Computed values

When the reaction Si2H6* → SiH3SiH2* + H* on Mo(110) precovered with 2.9 (CH3)3CN per nm² (1.75 nm² cell) is calculated with r2SCAN+rVV10//rev-vdW-DF2 (remark: the same calculation in rev-vdW-DF2 missed its lab check on clean surfaces' barriers; the saddle is mainly another motion than the bond's breaking), the saddle-point energy with respect to the gaseous reactant is -0.07 eV.
When an ordered monolayer of the thiol C12H10S (R-SH → RS* + ½ H2, R = biphenyl-4-yl) on clean copper (111) surface (coverage 4.55 molecules nm⁻², 2 per surface cell) is calculated with rev-vdW-DF2 (remark: not checked against measurements; without the metal adatoms that real thiolates bind), the reaction energy per molecule relative to the uncoated surface and gas-phase molecules (negative = favorable) is -1.65 eV and the monolayer formation energy per unit area from the uncoated surface and the gas (negative if favourable) is -7.5 eV/nm².
We ran r2SCAN on a Zn atom (bonded to 4 O; 3.96 Å from the defect) at interstitial H (charge -1; as a hydroxyl; nearest metals Zn at 2.3 Å, Ga at 2.3 Å, Ga at 2.5 Å, Ga at 3.2 Å and Zn at 3.3 Å) in amorphous GaZnO_x (Ga/Zn = 1/1) (remark: not checked against measurements; a learned potential made the glass; it may ionize in a larger cell; metals trap two of the electrons, and in HSE06 such forms are almost never as stable as charge +1; includes a lasting rearrangement of the glass; without the cell's charged background, about 0.2 eV higher per unit of positive charge; with the core hole its sign may differ) and found that its Zn 1s XPS binding energy shift (initial-state approximation) referenced to the mean of all Zn sites in the defect-free film is 0.07 eV and its initial-state ΔBE(Zn 1s) vs. the same atom without the defect is -0.23 eV.
We ran harmonic transition-state theory on rev-vdW-DF2 on the surface reaction SiH₃Cl(ad) → SiH₃(ad) + Cl(ad) on the Si termination of tetragonal MoSi₂(112) in the presence of preadsorbed Si (16.9 atoms per nm²) (1.24 nm² surface supercell) (remark: this method missed its lab check on clean surfaces' barriers; the layer has a lower arrangement that the search missed; the surface itself rearranges; counts from the reactant's rearranged layer) and found that its log10 of the reactive sticking probability at 300 °C is -5.6.